Computed values

crystal  symmetry  system  theory  remark  result  experiment
zinc blende hafnium carbide  F-43m  -  HSE06  -  computed direct gap Eg,dir 0.973 eV  -
potassium iodide  -  sheet  LDA  -  computed direct gap Eg,dir 4.100 eV  -
Mg2NbO4  Imma  -  MACE-MPA-0 (machine-learned potential)  -  lowest Γ-point phonon frequency excluding acoustic modes (imaginary reported as negative) -142.8 1/cm  -
PbSi3C2Ge2  P3m1  at 4 GPa  GFN1-xTB (tight binding)  -  volume per atom 16.3 Å³/atom  -
La2ScYO6  P21/c  -  r2SCANh  -  computed direct gap Eg,dir 5.873 eV  -
ZrTiN2  P-6m2  -0.75% biaxial strain in the (0001) plane  PBEsol  -  lowest Γ-point phonon frequency excluding acoustic modes (imaginary reported as negative) 216.4 1/cm  -
HfTiSiGeO8  I-4m2  on the lattice of HfZrSiGeO8  PBE  -  computed bandgap energy 2.45 eV  -
MgCd3Zn2Te6  P3m1  -  PBEsol  -  computed direct gap Eg,dir 0.827 eV  -
BaAg2GeS4  I-42m  +1% biaxial strain in the (001) plane  PBEsol  -  perpendicular strain ε⊥ along the (001) normal -1.499 %  -
PbCd4Te5  C2/m  -  SevenNet-l3i5 (machine-learned potential)  -  volume per atom 30.0 Å³/atom  -
PbSi3O8  C2  -  HSE06@PBE  -  computed bandgap energy 3.69 eV  -
silver copper sulfide  Cmcm  -  PBEsol  doubtful: it relaxed to a cell whose proportions differ from the given one's by over 8%; without LO-TO splitting  top zone-centre optical mode 319 1/cm  -
MoReS4  P-6m2  -  rVV10  -  mean density of states in a window of roughly ±0.2 eV centred on EF 0.563 states/eV per atom  -
TaVC  P-3m1  -  r²SCAN  -  volume per atom 12.4 Å³/atom  -
Hf2VN3  P-3m1  -  PBEsol  doubtful: it includes the strain energy of another functional's geometry  ΔEf -1.67 eV atom⁻¹  -
phenacite-type germanium nitride  -  -1% isotropic strain within the (0001) plane  r2SCAN+D3(BJ)  -  computed direct gap Eg,dir 2.947 eV  -
SnCdSSe  -  sheet  PBE  -  electron affinity 3.74 eV  -
Rb4AgCl5  Immm  -  PBE0@PBE  -  computed direct gap Eg,dir 5.091 eV  -
Ba2Si3  Imm2  -  MACE-MPA-0 (machine-learned potential)  -  volume per atom 30.3 Å³/atom  -
InGaS2  P-3m1  +1.5% biaxial strain in the (0001) plane  PET-OMAD-S+D3(BJ) (machine-learned potential)  -  E_strained − E_unstrained 3.483 meV/atom; average in-plane stress (tensile positive) 1.611 GPa  -
MoReTe4  P-6m2  at 1.5 GPa  PBE+D3(BJ)  -  mean density of states in a window of roughly ±0.2 eV centred on EF 0.588 states/eV per atom; electron spin polarization in an energy window around EF 11.82 %; largest on-site spin moment 0.244 μB  -
rock-salt ScSb  Fm-3m  -  LDA  -  electronic DOS g(EF) 0.176 states/eV per atom; mean carrier speed at the Fermi energy 6.978 10⁵ m/s; VRH shear modulus G 40.51 GPa; Young's modulus E in the Hill approximation 103.6 GPa; elastic stiffness constant C11 185.9 GPa; elastic stiffness constant C12 24.16 GPa  -
RhCuAl4  P4/mmm  -  PET-OMat-S (machine-learned potential)  -  elastic stiffness constant C44 43.19 GPa; Poisson's ratio (Hill) 0.318; polycrystalline longitudinal elastic wave velocity vl 6.085 km s⁻¹; transverse elastic wave velocity in the polycrystal 3.143 km s⁻¹; Debye temperature ΘD from the average sound velocity 409.5 K  -
AgCrO2  C2/m  -3% biaxial strain in the (100) plane  PBEsol  -  lattice parameter a 5.062 Å; unit-cell edge length b 2.876 Å; cell parameter along the c axis 6.242 Å; mass density 7.121 g/cc; mean NN distance 1.982 Å; shortest Ag nearest-neighbour distance 2.075 Å  unstrained AgCrO2 (delafossite type, R-3m): density = 6.63 g/cm³